Within DFT-PBE, Li6CdIn5 (space group P3m1, trigonal) (-0.8% biaxial strain in the (0001) plane) is found to have a theoretical band gap of 0.00 eV.

Within PBE0, Cu2InGaO4 (space group Pnnm) (+2% biaxial strain in the (100) plane) is found to have a theoretical band gap of 2.34 eV.